When MgCd2Cl6 [C2/m, monoclinic] is calculated with G0W0+BSE, the Eb^exc of the direct-exciton ground state is 0.753 eV and the 589 nm refractive index with excitonic contributions included is 1.896. We ran DFT (r2SCAN) on Nb2WMoCo8 [P3m1, trigonal] (remark: doubtful: a missing or small moment may come from starting with too little spin, or none) and found that its formation energy per atom is 0.10 eV atom⁻¹. When Ga5N3P2 [R3m, rhombohedral] is calculated with SevenNet-l3i5 (machine-learned potential), the Hill-averaged shear modulus GH is 43.33 GPa, the VRH-averaged elastic modulus E is 113.7 GPa, the elastic tensor component C11 is 140.7 GPa, the elastic tensor component C12 is 59.34 GPa, the elastic tensor component C13 is 75.12 GPa and the elastic tensor component C33 is 236.9 GPa. When Ca2Al2O5 [Ima2, orthorhombic] (pressurized to 8 GPa) is calculated with HSE06+BSE, the 589 nm refractive index with excitonic contributions included is 1.881. When Zn2GaIn [Pmma] (on the lattice of Zn2GaAl) is calculated with optB88-vdW, the DOS within ~0.2 eV of EF is 0.299 states/eV per atom. When chalcopyrite ZnGeP2 (uniaxially strained by +3% along [110]) is calculated with hybrid DFT (HSE06), the theoretical bandgap is 1.81 eV. Measurements on unstrained ZnGeP2 (chalcopyrite, I-42d) find a band gap of 2.2 eV (0 K, direct). We ran HLE16 on AuAl3In2Se8 [P-4, tetragonal] and found that its theoretical bandgap is 1.19 eV. When Nb4Si3 [I4/mmm] is calculated with PET-OMat-S (machine-learned potential), the formation energy per atom is -0.35 eV atom⁻¹. When Ta2TiSiC4 [P3m1, trigonal] (P3m1 ordering, 10% unlike pairs) is calculated with DFT (r2SCAN), the theoretical density is 7.806 g/cm³, the average nearest-neighbor distance ⟨dNN⟩ is 1.995 Å, the unit cell dimension a is 3.288 Å and the unit cell dimension c is 22.08 Å. When FrRbK2Cl4 [P2/m] is calculated with DFT (r2SCAN) (remark: doubtful), the directional harmonic mean hole mass ⟨1/mh*⟩⁻¹ is 1.804 m_0. When inverse Heusler Fe2CoSi [F-43m] (+1% biaxial strain in the (001) plane) is calculated with DFT (LDA), the atomic orbital magnetic moment (most magnetic element) is 0.026 Bohr magnetons, the strain energy per atom is 1.490 meV/atom and the average in-plane normal stress (+ tensile, − compressive) is 2.497 GPa. When CuAlTe2 [I-42d, tetragonal] (uniaxially strained by -0.75% along [001]) is calculated with hybrid DFT (HSE06), the theoretical bandgap is 2.20 eV. Experimentally, unstrained CuAlTe2 (chalcopyrite, I-42d) has a band gap of 2.06 eV (300 K).